crystal	system	theory	remark	result
interface between Ta₂Si and InP(001)	-	r2SCAN	-	interface energy 0.96 J/m²
cubic PdCu₃(100)/monoclinic TaON(100) junction	-	r²SCAN+rVV10	-	shortest distance across 2.00 Å; interface dipole -0.43 eV
Pd(001) on W2C(101) (ζ-Fe2N structure)	-	r²SCAN+rVV10	-	work of separation 4.31 J/m²; work of adhesion (at most twice the metal's surface energy) 4.20 J/m²; contact angle 0 degrees; spacing 1.78 Å
Cr(110) on a 4H-structured SiC(112̄0) substrate	-	r²SCAN+rVV10	-	spacing 1.75 Å
interface between Pt₃Au and a-HfO₂	-	r2SCAN	a learned potential made the glass; this method failed a lab check: effective work function on HfO₂	effective work function 5.059 eV
tellurium occupying Ge or Si lattice sites at the interface of Si₀.₅Ge₀.₅ on (110)-oriented silicon	impurity sheet density 1.19×10¹⁴ cm⁻²	HSE06	the alloy is an ordered stand-in	segregation energy (from the interior of Si) -0.04 eV; segregation energy (from the interior of Si0.5Ge0.5) 0.01 eV; partition energy (inside Si0.5Ge0.5 less inside Si) -0.05 eV
Si0.625Ge0.375/Si0.1875Ge0.8125 on Si0.75Ge0.25(001)	-	HSE06 + SOC	-	electron barrier from the first layer into the second 0.174 eV; hole barrier from the first layer into the second -0.458 eV; calculated first layer's gap 0.976 eV; calculated second layer's gap 0.692 eV
Ag(H) alloy at 400 K	-	r2SCAN	-	free energy of segregation to grain boundaries -0.004 eV; segregation energy at the deepest site -0.237 eV; volume added per dissolved atom 3.135 Å³
interface between HfB₂ and GaN(101̄0)	-	r²SCAN with HSE06 band edges	this method failed its lab check	electron barrier 0.58 eV; hole barrier 2.58 eV
Pb(111) on a Ti₂N(111) substrate	-	r²SCAN+rVV10	-	work of separation 1.57 J/m²; work of adhesion (at most twice the metal's surface energy) 0.93 J/m²; contact angle 0 degrees; spacing 2.44 Å
B2 HoMg(110)/ferroelectric orthorhombic ZrO₂(210) junction	-	r²SCAN+rVV10	this method failed a lab check: work of separation	work of separation 1.87 J/m²
interstitial hydrogen segregated at the MoSi₂(110)/Si(111) interface	impurity sheet density 1.95×10¹⁴ cm⁻²	r2SCAN	an idealized interface; this method failed its lab check	electron barrier 0.13 eV; hole barrier 0.65 eV